Calculated properties

When C at the Σ7 (321)[-111] symmetric tilt grain boundary in bcc W (1.06 solute atoms per nm²) is calculated with r2SCAN meta-GGA (remark: this method missed its lab check), the energy change on moving the solute from its most stable bulk W site to the most stable segregation site (negative if bound) is -2.29 eV.